{"formula": "a single Ga adatom on Fe(100)", "xc": "RPBE", "distance to the nearest Fe atom (at the easiest hop's saddle) [Å]": 2.43, "height above the clean surface's outermost atom (at the easiest hop's saddle) [Å]": 1.64, "Bader charge (at the easiest hop's saddle) [e]": 0.02, "magnitude of its Hirshfeld spin moment (at the easiest hop's saddle) [μB]": 0.10}